Computed values

Crystal, System, Theory, Remark, Harmonic frequency [1/cm]
Q³ α-cristobalite SiO₂(101) surface (4.9 SiOH nm⁻²), "band of the twist of CH2 bonded to C and Mo (mixed with the rock of CH3 bonded to C; one mode per cell) at the reacting site after the step O-MoCl4* + BEt3 → O-MoEtCl3* + BEt2Cl (earlier: MoCl5 binds at O-H and loses Cl as HCl), 1.6 nm² cell", PBEsol, such values missed their lab check in r2SCAN+rVV10; the product may have lower forms, 841